* As2Cl12Cs4Mg (R-3m): MACE-MPA-0 (machine-learned potential) cell volume per atom 32 A^3/atom
* BiSbSe3, two-dimensional crystal, biaxial in-plane strain ε = +0.75%: GGA-PBEsol calculated minimum direct energy gap 0.995 eV
* BiFeO8Ta2 (Cm), +2% [010] uniaxial strain: GGA-PBEsol (remark: doubtful: the gap is so narrow that the bands may be crossed or inverted) calculated band-gap energy 0.1 eV
* Al4TiC4 (P-3m1): GGA-PBE cell volume per atom 11 A^3/atom
* HgS (P6_3mc), initial space group P63mc, form 1: r2SCAN meta-GGA stiffness matrix element C44 12.29 GPa, ν (Hill average) 0.384, longitudinal sound velocity vl (polycrystalline) 3.231 km s⁻¹, transverse acoustic velocity vT in polycrystalline form 1.403 km s⁻¹, elastic Debye temperature θD 158.8 K; vs lab value: HgS (cinnabar, P3121): longitudinal speed of sound = 2.4 km/s, transverse speed of sound = 1.27 km/s; HgS (phase not stated): Debye temperature = 152 K (calorimetric, extrapolated to 0 K)
* ZrNbN2 (P4/mmm), -3% biaxial strain in the (001) plane: GGA-PBEsol strain along the (001) plane normal 1.210 %
* MgSe3Zn2 (P3m1): GGA-PBEsol electron effective mass 0.11 m_0
* Ba2O9SrZr3 (Cmmm), at 20 gigapascals: rigid-ion Morse (force field) cell volume per atom 13 A^3/atom
* InN5Sc3Y (I4mm): r2SCAN+rVV10 calculated band-gap energy 0.5 eV
* S4Se2Sn3 (P-3m1), biaxially strained by +1.5% in the (0001) plane: PBE+D3(BJ) cell volume per atom 24 A^3/atom
* Ag2Ba2CSe (P-6m2): RPBE (remark: doubtful) DOS near EF (about ±0.2 eV) 0.084 states/eV per atom
* CuMgO2 (P-6m2): GGA-PBE mass density 4.441 g/cm3, mean nearest-neighbor separation 2.032 Å, unit-cell parameter a 3.520 Å, lattice constant c 4.177 Å, ⟨d⟩ from the Cu site to its 5 NNs 2.055 Å
* ordered TiSeS0.5Te0.5 (P3m1): PBE+D3(BJ) DOS at the Fermi level 0.517 states/eV per atom
* LuO4Ta (P2_1/c): GGA-PBE ⟨d⟩ from the Lu site to its 8 NNs 2.433 Å
* ordered W0.25Mo0.75O3 (Pm), under +1.8% shear between [100] and [001]: rev-vdW-DF2 (remark: doubtful) hole effective mass (harmonic mean over directions) 1.830 m_0
* cubic perovskite F3KNi, +2.4% [110] uniaxial strain, lateral dimensions fixed: PBE+U magnetization M 0.0 μB per atom